First-principles data

At the RPBE//rev-vdW-DF2 level, Rh(MeCp)(chd) adsorbed on Rh(211) precovered with 7.9 O per nm² (1.78 nm² cell, chd: 1,3-cyclohexadiene) (remark: the same calculation in rev-vdW-DF2 missed its lab check on clean surfaces; the layer rearranges into a higher form than its reference, and a lower one may exist; an adsorbate's ring lies on the surface, and has nearly left its metal) shows an energy of adsorption (negative = exothermic) of 1.92 eV.
At the r²SCAN+rVV10 level, SiH₂I₂ adsorbed on single-layer WS₂ without a substrate (coverage 0.72 per nm², intact) (remark: not checked against measurements) shows an adsorption energy, defined as E(adsorbate/surface) − E(surface) − E(free adsorbate) of -0.42 eV.